Compound & Case & Functional & Remark & BE(Sn 3d5/2) relative to E_vac of the surface prior to adsorption (single-line experimental calibration) [eV] \\
\hline
hydroxylated rutile SnO2(110) slab, 4.7 terminal OH and 4.7 μ-OH per nm² & surface Sn atom (bonded to 6 O, and to Zn of the adsorbate; 2.1 Å below the adsorbate-free surface's top heavy atom) beside the adsorbed product of the step O-H* + O-ZnEt* → (O)2Zn* + C2H6 (earlier: ZnEt2 binds at O-H and loses Et as C2H6), adsorption density 0.78 nm⁻² & r2SCAN ΔSCF on r2SCAN+rVV10 geometries & its lab check passed, but had no case like this; its calibration, in a metal, may not carry over; the product may have lower forms & 491.95 \\